Simulation summary

DD-PBE0 on HSE06 geometries gives the complex formed by the fluorine interstitial and the fluorine interstitial (F_i–F_i) in c-In2O3 (charge -1, spin 1/2, about C1 symmetry, nucleus: In with 6 O at 2.07 to 2.21 Å, 2.13 Å from the atom with the most spin) a quadrupole coupling eQVzz/h of ¹¹⁵In of 178 MHz and a net spin on the atom (in its Voronoi cell) of -0.005 electrons.